First-principles data

HSE03 run on Hg3SeTe2 (100) in #119, t_film = 6.8 Å finished: electron affinity = 4.19 eV
r²SCAN run on Co2Ni3As2, (010) slab, thickness ≈ 11 Å, indices referred to the ordered cell, Ru substituted for the outermost Co (remark: doubtful: a missing or small moment may come from starting with too little spin, or none) finished: density of states within about 0.2 eV of the Fermi level = 0.983 states/eV per atom
HISS run on Y2AgSe (001) in #63, t_film = 4.1 Å (remark: doubtful: it includes the strain energy of another functional's geometry) finished: surface energy = 1.04 J/m²
HSE06 run on Hf2Nb2CN3 in #10, neutral missing carbon atom, 32 atoms per supercell, pure elements as reference (remark: doubtful: it includes the strain energy of another functional's geometry) finished: defect formation energy = 1.40 eV
r²SCAN run on Mg14CuBi in #187 finished: density of states within about 0.4 eV of the Fermi level = 0.387 states/eV per atom
HSE06 run on UOS in P4/nmm, Br substituting for S, 1 in 8 (remark: doubtful: it includes the strain energy of another functional's geometry) finished: substitution energy = 0.57 eV
r²SCAN+rVV10 run on CoNiCuAl2 (11-20) in #156, t_film = 3.9 Å finished: work function = 4.56 eV
HSE06 run on ScZrSnC in #164, lutetium incorporated on the scandium sublattice, on 1 of 8 sublattice sites finished: substitution energy = 0.34 eV
r²SCAN run on Rh8Cu in I4/mmm, (100) surface, 8.0 Å film finished: mean distance to the nearest neighbour = 2.559 Å, distance between the film's outermost nuclei = 6.496 Å, shortest distance between two atoms = 2.531 Å
PBEsol run on Au2Ag7PdSn2 in #8 finished: density of states within about 0.4 eV of the Fermi level = 0.294 states/eV per atom
r²SCAN+SOC run on SrPt2Si in #153, calcium incorporated on the strontium sublattice, on 1 of 9 sublattice sites finished: density of states within about 0.4 eV of the Fermi level = 0.363 states/eV per atom
HSEsol run on Mg2TiIn3S8 in #166, bismuth incorporated on the magnesium sublattice, on 1 of 4 sublattice sites finished: density of states within about 0.4 eV of the Fermi level = 0.163 states/eV per atom, spin polarisation near the Fermi level = 34.84 %, net spin moment of the cell = 2.422 μB, largest spin moment on one atom = 0.931 μB
r²SCAN+D3(BJ) run on GaSF in #156, 2D slab, 2-layer slab (remark: doubtful) finished: cleavage energy = 0.78 J/m²
LDA run on GeSc2Te4 in I-4m2, (100) surface, 8.7 Å film finished: electron affinity = 4.47 eV
BEEF-vdW run on Co2Cu2Al in I4/mmm finished: density of states within about 0.2 eV of the Fermi level = 0.941 states/eV per atom, spin polarisation near the Fermi level = -57.15 %, largest spin moment on one atom = 0.649 μB
rVV10 run on SrPb2Br6 in #12 finished: mean electron mass = 0.43 electron masses
optPBE-vdW run on TiCoSi4 in #166, germanium incorporated on the silicon sublattice (6-fold site), on 1 of 16 sublattice sites finished: density of states within about 0.4 eV of the Fermi level = 0.350 states/eV per atom
r²SCAN run on ZrRu in #63 finished: energy of formation = -0.58 eV per atom [lab value: ZrRu (Pm-3m): formation enthalpy = -150 kJ/mol (calorimetry)]
rev-vdW-DF2 run on HfGe3O8 in #10, neutral missing oxygen atom (site 1 of 4), 48 atoms per supercell, pure elements as reference (remark: doubtful: it includes the strain energy of another functional's geometry) finished: defect formation energy = 4.89 eV
LDA run on MgRh2Zn2 (100) in #127, t_film = 10.3 Å finished: density of states within about 0.2 eV of the Fermi level = 0.479 states/eV per atom
rVV10 run on chromium sulfide chloride in #59, neutral copper interstitial, simulation box of 24 atoms finished: net spin moment of the cell = 25 μB, largest spin moment on one atom = 2.936 μB
r²SCAN run on MoSi2-type Ti2Pd (101) in #139, t_film = 14.7 Å finished: surface energy = 2.21 J/m²
PBEsol run on Ba5Al6 in #187, strontium incorporated on the barium sublattice (16-fold site), on 1 of 15 sublattice sites finished: density of states within about 0.4 eV of the Fermi level = 0.679 states/eV per atom
SCAN+rVV10 run on SrRhAs in #194, neutral arsenic self-interstitial, simulation box of 24 atoms finished: density of states within about 0.4 eV of the Fermi level = 0.572 states/eV per atom